With r²SCAN+rVV10, we obtain for bis(ethylbenzene)molybdenum adsorbed on pristine TiN(100) (1.16 nm² of surface per supercell) a shortest distance from the molecule's H to the surface's Ti of 2.49 Å and a net Bader charge of the adsorbed molecule of -0.10 e.